First-principles data

| Compound | Space group | System | experiment | Theory | Remark | Result |
|---|---|---|---|---|---|---|
| cubic SrTiO$_3$ | - | Ir on the Sr site, on 1 of 8 sublattice sites | - | DFT-HSE06 | doubtful: the cell's symmetry or starting geometry may have kept it from a lower structure | lattice constant a 3.887 Å; mean distance from the doped site to its 12 nearest neighbours 2.744 Å; change in volume per atom -0.614 % |
| LaAu$_4$ | #139 | - | - | DFT-r2SCAN | - | lattice constant a 6.652 Å; lattice constant c 4.914 Å; density 14.16 g/cm³; mean distance to the nearest neighbour 2.775 Å; shortest distance between two atoms 2.679 Å |
| K$_2$TlSbCl$_6$ | #146 | Bi on the Sb site, on 1 of 4 sublattice sites | - | DFT-PBEsol | - | lattice constant a 7.630 Å; lattice constant c 19.60 Å; mean distance from the doped site to its 6 nearest neighbours 2.715 Å; change in volume per atom 0.512 % |
| Ba$_2$AgB$_2$S$_6$ | #12 | - | - | DFT-r2SCAN | - | lattice constant a 11.92 Å; lattice constant b 6.315 Å; lattice constant c 7.413 Å; density 3.857 g/cm³; mean distance to the nearest neighbour 2.119 Å; β of the conventional cell 113.0 ° |
| TiCo$_4$Pt | #216 | Rh on the Co site, on 1 of 16 sublattice sites | - | DFT-r2SCAN | doubtful | lattice constant a 6.702 Å; mean distance from the doped site to its 6 nearest neighbours 2.444 Å; change in volume per atom 1.692 % |
| B1 PbTe | - | Ca on the Pb site, on 1 of 16 sublattice sites | - | DFT-r2SCAN | - | lattice constant a 6.531 Å; mean distance from the doped site to its 6 nearest neighbours 3.231 Å; change in volume per atom -0.212 % |
| PdAu$_2$Ag$_5$ | #55 | Ni on the Ag site (site 1 of 3), doped with 5% nickel | - | DFT-r2SCAN | - | lattice constant a 5.753 Å; lattice constant b 11.47 Å; lattice constant c 4.066 Å; mean distance from the doped site to its 12 nearest neighbours 2.824 Å; change in volume per atom -1.238 % |
| HfTi$_5$C$_3$ | #12 | - | - | DFT-r2SCAN | - | lattice constant a 9.698 Å; lattice constant b 7.074 Å; lattice constant c 7.972 Å |
| Ag2CuTaTe4 | P-42m | - | - | DFT-r2SCAN | - | lattice constant a 6.392 Å; lattice constant c 6.040 Å |
| Heusler NbRu$_2$Al | - | Cu on the Al site, on 1 of 8 sublattice sites | - | DFT-r2SCAN | - | lattice constant a 6.146 Å; mean distance from the doped site to its 8 nearest neighbours 2.691 Å; change in volume per atom -0.380 % |
| Cr$_{23}$C$_6$ | #225 | W on the Cr site (12-fold site), on 1 of 23 sublattice sites | - | DFT-r2SCAN | - | lattice constant a 10.53 Å; mean distance from the doped site to its 12 nearest neighbours 2.582 Å; change in volume per atom 1.530 % |
| KRbSn2O3 | R-3m | - | - | DFT-HSE06 | - | lattice constant a 6.114 Å; lattice constant c 14.70 Å; density 4.293 g/cm³; mean distance to the nearest neighbour 2.331 Å; mean distance from O to its 2 nearest neighbours 2.048 Å |
| ZrNi$_2$Al$_5$ | #139 | Hf on the Zr site, on 1 of 5 sublattice sites | - | DFT-r2SCAN | - | lattice constant a 3.994 Å; lattice constant c 14.48 Å; mean distance from the doped site to its 12 nearest neighbours 2.891 Å; change in volume per atom -0.261 % |
| LaCu2BiO2Se2 | P4mm | Sb substituting for Se (site 2 of 2), 1 in 8 | - | DFT-r2SCAN | - | lattice constant a 4.010 Å; lattice constant c 9.004 Å; mean distance from the doped site to its 4 nearest neighbours 2.560 Å; change in volume per atom 2.003 % |
| Ti$_2$MnIr$_2$CoAl$_2$ | #115 | Re on the Mn site, on 1 of 4 sublattice sites | - | DFT-r2SCAN | doubtful | lattice constant a 4.253 Å; lattice constant c 5.996 Å; mean distance from the doped site to its 8 nearest neighbours 2.618 Å; change in volume per atom 0.888 % |
| VCrFeGa | #216 | In on the Ga site, on 1 of 8 sublattice sites | - | DFT-r2SCAN | doubtful | lattice constant a 5.883 Å; mean distance from the doped site to its 8 nearest neighbours 2.640 Å; change in volume per atom 2.566 % |
| RbKLu$_2$P$_2$O | #107 | - | - | DFT-HSE06 | - | lattice constant a 6.406 Å; lattice constant b 6.406 Å; lattice constant c 17.09 Å; density 5.233 g/cm³; mean distance to the nearest neighbour 2.683 Å; mean distance from Rb to its 14 nearest neighbours 3.730 Å |
| chalcopyrite MgSiP$_2$ | - | - | a = 5.718 Å (chalcopyrite, 298 K), density 2.29 g/cm³ (chalcopyrite, from lattice constants) | DFT-HSE06 | - | lattice constant a 5.710 Å; lattice constant c 10.17 Å; density 2.290 g/cm³; mean distance to the nearest neighbour 2.321 Å; mean distance from Si to its 4 nearest neighbours 2.247 Å |
| CdZnSSe | #31 | - | - | DFT-HSE06 | - | lattice constant a 4.094 Å; lattice constant b 7.087 Å; lattice constant c 6.690 Å; density 4.941 g/cm³; mean distance to the nearest neighbour 2.426 Å; shortest distance between two atoms 2.340 Å |
| TaW$_2$Mo$_5$ | #139 | - | - | DFT-r2SCAN | - | lattice constant a 6.343 Å; lattice constant c 6.339 Å |
| Fe$_2$RhAu | #139 | - | - | DFT-PBEsol | - | lattice constant a 3.816 Å; lattice constant c 7.404 Å; density 12.68 g/cm³; mean distance to the nearest neighbour 2.658 Å; shortest distance between two atoms 2.658 Å |
| La$_4$GeAsS$_2$ | #10 | - | - | DFT-r2SCAN | - | lattice constant a 7.407 Å; lattice constant b 4.317 Å; lattice constant c 7.476 Å |
| Sr$_3$Al$_3$Ge$_2$NbO$_{14}$ | #150 | - | - | DFT-r2SCAN | - | lattice constant a 8.328 Å; lattice constant c 5.047 Å; density 4.414 g/cm³; mean distance to the nearest neighbour 1.866 Å; mean distance from Ge to its 4 nearest neighbours 1.756 Å |
| PbSn$_5$Te$_6$ | #12 | - | - | DFT-r2SCAN | - | lattice constant a 7.840 Å; lattice constant b 13.58 Å; lattice constant c 7.840 Å; density 6.612 g/cm³; mean distance to the nearest neighbour 3.176 Å; β of the conventional cell 109.5 ° |